First-principles data

Compound; Space group; System; Method; Result
ordered HgTe0.5S0.5(110) surface; Cm; -; r2SCAN+rVV10; surface formation energy 0.35 J/m²
Cd2InNaTe4; I-42m; -; r2SCAN+rVV10; "density 5.03 g/cm³; energy relative to competing phases 25 meV atom⁻¹; cohesive energy per atom 2.64 eV/atom"
AsMgPSi; I212121; carriers: electrons; hybrid DFT (HSE06); smallest vertical energy difference, up to 5 eV, between the electron band and the next band near the conduction band edge in HSE06 1.08 eV
Mg2Te3O8; C2/c; (001) surface; DFT (r2SCAN); surface formation energy 0.49 J/m²
Al2BiSb; I-42d; -; r2SCAN+rVV10; "elongation of the Wulff shape 1.02; Wulff shape flatness 1; Wulff area fraction of the main facet family 50 %; weighted surface energy γ̄ (Wulff shape) 0.69 J/m²; nanoparticle formation energy (size 5 nm) 0.062 eV/atom; ECS sphericity 0.94"
CdCu2S3SeSi; Pmn21; -; DFT (r2SCAN); "density 4.63 g/cm³; energy relative to competing phases 17 meV atom⁻¹; cohesive energy per atom 3.70 eV/atom"
O16ReZn7; P1; -; DFT (r2SCAN); ΔH_f -1.03 eV/atom
O20Sn7Ti3(010) surface; Cmmm; -; PET-MAD; ΔE_ads of undissociated CH4 (relaxed and computed with an ML potential) -0.32 eV